{"compound": "orthorhombic CaMgNi2In4", "space_group": "No. 38", "method": "GGA-PBEsol", "frequency of the lowest Γ-point optical mode (negative values denote imaginary frequencies) [1/cm]": 70.78}
{"compound": "tetragonal Cs2RuO2Cl4", "space_group": "No. 139", "method": "GGA-PBEsol", "frequency of the lowest Γ-point optical mode (negative values denote imaginary frequencies) [1/cm]": -111.1}